First-principles data

Calculations on Ru2Ir3Co (Amm2) (-2% uniaxial strain along [100]) with SevenNet-0 (machine-learned potential) yield a ΔE vs. the undeformed cell of 4.474 meV per atom and a uniaxial tensile stress (negative in compression) of -5.265 GPa.
Calculations on PbGe₂Si₅ (No. 25) (+1.2% uniaxial strain along [001]) with DFT-r2SCAN yield a ΔE vs. the undeformed cell of 1.066 meV per atom and a uniaxial tensile stress (negative in compression) of 1.226 GPa.
Calculations on A15 W (+2% uniaxial strain along [111]) with DFT-r2SCAN yield a ΔE vs. the undeformed cell of 5.736 meV per atom and a uniaxial tensile stress (negative in compression) of 5.525 GPa.
Calculations on Hf4MoSi3 (I4/mcm) (-0.8% biaxial strain in the (110) plane) with SevenNet-0 (machine-learned potential) yield a ΔE vs. the undeformed cell of 1.587 meV per atom and an average in-plane stress (σxx + σyy)/2 (tensile > 0) of -1.842 GPa.
With BEEF-vdW, we obtain for BaSeP2O8 (C2/m) (-4.5% biaxial strain in the (001) plane) a ΔE vs. the undeformed cell of 27.92 meV per atom and an average in-plane stress (σxx + σyy)/2 (tensile > 0) of -6.901 GPa.
With EAM (force field), we obtain for Fe7Ni (Pmmm) (-2.25% biaxial strain in the (001) plane, other dimensions held) a ΔE vs. the undeformed cell of 17.98 meV per atom and an average in-plane stress (σxx + σyy)/2 (tensile > 0) of -11.71 GPa.
Calculations on anatase TiO2 (I41/amd) (+1% biaxial strain in the (001) plane) with PBEsol+U yield a ΔE vs. the undeformed cell of 2.153 meV per atom and an average in-plane stress (σxx + σyy)/2 (tensile > 0) of 3.027 GPa.
With PET-OMat-S (machine-learned potential), we obtain for NbLuSe₄ (No. 15) (-1% biaxial strain in the (001) plane) a ΔE vs. the undeformed cell of 1.111 meV per atom and an average in-plane stress (σxx + σyy)/2 (tensile > 0) of -0.741 GPa.